Computed values

Crystal; Symmetry; Functional; Width of the hyperbolic range of photon energy [eV]; Lightness L*; Yellowness b*; Least plasma energy over polarisations [eV]; Plasmonic quality −ε1/ε2 at 555 nm; Reflectance at 555 nm [%]
CaCu2Ge2; I4/mmm; DFT (r2SCAN); 0.00; 67; -5; 5.47; 0.00; 36